Simulation summary

## ordered AlTe$_{0.5}$Se$_{0.5}$ in R3m, nanosheet, 3 layers
PBE+D3(BJ) results
cleavage energy: 0.3 J/m²

## Cd2Zn4S3Se3 in Cm
PBEsol+D3(BJ) results
remark: doubtful: it includes the strain energy of another functional's geometry
formation energy: -0.6 eV per atom

## yttrium indium nitride (YInN$_{2}$) in R$\bar{3}$m, neutral nitrogen monovacancy ($\mathrm{V_{N}}$), 28-atom cell
DFT-PBE results
theoretical widest gap near the Fermi level: 1.186 eV
theoretical gap between filled and empty levels: 0.000 eV

## hafnium tin oxide (HfSnO$_{4}$) in Cmmm, nitrogen substituting for oxygen ($\mathrm{N_{O}}$) (next to 2 Hf and 1 Sn), under -0.8% of biaxial strain in the (010) plane ({110} on the underlying tetragonal axes), 12.5% N
mBJ results
theoretical gap between filled and empty levels: 3.306 eV

## ordered Cd$_{0.5}$Mg$_{0.5}$O(10$\bar{1}$0) slab in R$\bar{3}$m, 3.6 Å film
HSE03 results
theoretical band gap: 1.4 eV

## InAlPAs in R3m, (11-20) surface, 4.1 Å film
HSE06@PBE results
theoretical band gap: 2.6 eV

## Sn$_{2}$SiC in R3m
PET-OMat-S (machine-learned potential) results
formation energy: 0.5 eV per atom

## D0c Pt$_{3}$Al, neutral aluminum monovacancy ($\mathrm{V_{Al}}$), 32-atom cell
DFT-r2SCAN results
density of states within about 0.4 eV of the Fermi level: 0.585 states/eV per atom